crystal & case & functional & remark & shift of the mean ΔBE (O 1s − In 3d) from its value in crystalline In$_2$O$_3$ [eV] & change in mean [BE(O 1s) − BE(Ga 2p)] vs. crystalline β-Ga$_2$O$_3$ [eV] & shift of the mean ΔBE (O 1s − Zn 2p) from its value in crystalline ZnO [eV] \\
\hline
amorphous multicomponent oxide with In, Ga and Zn cations in a mole ratio of 2:1:3 & defect-free, melt-quenched sample 3 & LAK ΔSCF on r2SCAN geometries & such values missed their lab check; a learned potential made the glass & 0.10 & -0.28 & -0.38 \\
amorphous In-Ga-Zn oxide (In:Ga:Zn = 2:3:1) & defect-free, quenched sample 4 & LAK ΔSCF on r2SCAN geometries & such values missed their lab check; a learned potential made the glass & 0.11 & -0.18 & -0.12 \\
amorphous multicomponent oxide with In, Ga and Zn cations in a mole ratio of 4:1:1 & defect-free, melt-quenched sample 5 & HSE06 ΔSCF on r2SCAN geometries & such values missed their lab check; a learned potential made the glass & -0.05 & -0.35 & -0.46 \\